Computed values

monoclinic Gd(OH)Se (#11); r²SCAN; effective mass of electrons 4.90 m0